DFT results

We ran PBEsol+D3(BJ) on Sb<sub>2</sub>AsClBr<sub>2</sub> (space group #31) (remark: doubtful: the gap is so narrow that the bands may be crossed or inverted) and found that its calculated smallest direct gap is 0.157 eV.
When the (10-10) surface of MgZnO2 (space group R-3m) (3.5 Å film) is calculated with PBEsol+D3, the ionization energy is 5.37 eV.
When Ge substituting for Ga in BaLaGaO4 (space group P212121) (1 in 4) is calculated with PBEsol (remark: doubtful: it includes the strain energy of another functional's geometry), the substitution energy is 1.83 eV.
When the (100) face of ordered Zr<sub>0.5</sub>Ti<sub>0.5</sub>Si (space group #11) (15.4 Å film) is calculated with optB86b-vdW, the calculated band gap is 0.00 eV.
We ran PBE on gallium-site silicon (Si<sub>Ga</sub>) in InGaAlBSb<sub>4</sub> (space group #8) (1 in 4) and found that its substitution energy is 1.00 eV.
We ran r2SCAN on MgSiN2 (space group R3m) and found that its volume is 10.8 Å³/atom.
We ran PBEsol on Pb3CdSeSTe2 (space group P1, #1) and found that its energy of formation is -0.42 eV/atom.
When Eu4Se3S (space group Pm-3m) is calculated with PBEsol, the net moment is 3.47 μB/atom.
We ran r2SCAN on HfZrGeTiO<sub>8</sub> (space group #82) (remark: doubtful: the cell and its end members may not have kept one structure) and found that its energy of mixing from HfZr2TiO8 and HfGe2TiO8 in the I-4 structure is 40.34 meV/atom.
We ran LDA on the (11-20) face of LiInTe<sub>2</sub> (space group #156) (6.8 Å film) and found that its ionization energy is 5.39 eV.
When Mg<sub>4</sub>SnPbP<sub>4</sub> (space group #121) is calculated with MACE-MPA-0 (machine-learned potential), the volume is 21.8 Å³/atom.
We ran MACE-MPA-0 (machine-learned potential) on a neutral sulfur antisite on the antimony site (S<sub>Sb</sub>) in ullmannite (NiSbS) (24-atom cell, from the pure elements) and found that its defect formation energy is 0.75 eV.
We ran r2SCAN on CsK3Na4Se4 (space group P-43m) and found that its volume is 34.3 Å³/atom.
We ran PBE on a neutral vacancy on the tin sublattice (V<sub>Sn</sub>) in ordered Sn<sub>0.125</sub>Si<sub>0.875</sub> (space group #146) (32-atom cell) (remark: doubtful) and found that its net spin moment of the cell is 0.003 μB.
When the (10-10) face of NiFe (space group #166) (3.6 Å film) is calculated with PBE, the density of states within about 0.2 eV of the Fermi level is 1.163 states/eV per atom, the spin polarisation near the Fermi level is -70.93 % and the largest spin moment on one atom is 3.000 μB.
When germanium-site gallium (Ga<sub>Ge</sub>) in ordered Ge<sub>0.5</sub>SiSn<sub>0.5</sub>C (space group #156) (1 in 4) is calculated with LDA, the density of states within about 0.4 eV of the Fermi level is 0.130 states/eV per atom.
We ran rVV10 on a 2D sheet of ordered Hf<sub>0.5</sub>Ti<sub>0.5</sub>GeTe<sub>4</sub> (space group #8) (2 layers) and found that its cleavage energy is 0.48 J/m2.
We ran HSE06 on a neutral vacancy on the tellurium sublattice (V<sub>Te</sub>) (site 3 of 6) in a sheet of ScBiSb<sub>2</sub>Te<sub>6</sub> (20-atom cell) and found that its calculated widest gap near the Fermi level is 0.629 eV and its calculated gap between filled and empty levels is 0.629 eV.
When Au (space group Fm-3m) is calculated with WC, the density of states within about 0.2 eV of the Fermi level is 0.287 states/eV per atom and the mean Fermi velocity is 13.30 10⁵ m/s.
We ran PBE on a neutral vacancy on the bromine sublattice (V<sub>Br</sub>) in ordered KCl<sub>0.6</sub>Br<sub>0.4</sub> (space group #12) (30-atom cell, from the pure elements) (remark: doubtful) and found that its defect formation energy is 4.12 eV.
We ran LDA on a neutral aluminum antisite on the antimony site (Al<sub>Sb</sub>) (next to 1 Al and 3 In) in ordered In<sub>0.5</sub>Al<sub>0.5</sub>Sb (space group #156) (36-atom cell) and found that its net spin moment of the cell is 0.004 μB and its largest spin moment on one atom is 0.000 μB.
We ran PBE on GaAlNAs (space group #25) and found that its lattice constant a is 3.519 Å, its lattice constant b is 3.678 Å and its lattice constant c is 5.125 Å.
We ran PBE+D3 on a 2D sheet of As<sub>2</sub>Se<sub>3</sub> (space group #166) (1 layer) and found that its energy of formation is -0.07 eV/atom.
We ran LDA on a 2D sheet of W<sub>2</sub>MoS<sub>5</sub>Se (space group #8) (1 layer) and found that its mean electron mass is 0.39 m_e.